Compound, Space group, Theory, G [GPa], Elastic modulus [GPa], measured
Hf₆Pb₄B₃, R-3m, r2SCAN, 67, 166, -
HfW₂O₈, P-3m1, r2SCAN+U, 11, 31, -
MgCd₂ZnO₄, Imma, r2SCAN, 65, 172, -
Ti₂MoReRh₂C₃, R3m, r2SCAN, 147, 376, -
Sm₂ErAu₃Sb₄, I-42d, r2SCAN, 43, 110, -
Zn14InGa3O20, Pm, r2SCAN, 50, 135, -
NbMo₃Co₄Si₄, P1, r2SCAN, 167, 414, -
NdP2, P21/c, r2SCAN, 53, 130, -
Ti₅W₄Al₂B₄C₅, P6₃/mmc, r2SCAN, 169, 414, -
VCoAs, Pnma, r2SCAN, 107, 266, -
zinc-blende BP, F-43m, r2SCAN, 174, 388, "shear modulus = 136 GPa, Young's modulus = 324 GPa"
K2ZnSiSe4, I-42m, r2SCAN, 17, 41, -
Cs2NiPt3Ge4, P1, r2SCAN, 26, 69, -
RbBaBiF₆, P-6, r2SCAN+U, 27, 72, -
NiTe₂, P6₃/mmc, r2SCAN, 14, 38, -
MoB₂O₆, P-1, r2SCAN, 8, 19, -
Zr₄GaSi₃, Cm, r2SCAN, 93, 230, -
Ba₄Zr₂₇InPb₄, P4/mmm, r2SCAN, 25, 64, -
alumotantite (AlTaO₄), -, r2SCAN, 145, 367, -
Sc₄TiGe₃, P-31m, r2SCAN, 74, 176, -
Ta3NbS6, P6322, r2SCAN+rVV10, 79, 193, -
Cu2SiTe3, Cc, r2SCAN+rVV10, 29, 75, -
ReSi₁₅N₃₂, R-3, r2SCAN, 339, 766, -
KPb₅ScO₁₂, Pnma, r2SCAN+rVV10, 40, 104, -